Benzenethiol adsorbed on bare Ru(0001) (1.01 nm² cell) was studied in r²SCAN+rVV10, where its shortest distance from the molecule's S to the surface's Ru equals 2.35 angstrom, its shortest distance from the molecule's C to the surface's Ru equals 2.12 angstrom, its greatest lengthening of any carbon–carbon bond in the molecule upon adsorption equals 4 % and its q_Bader of the adsorbed molecule equals -0.58 e.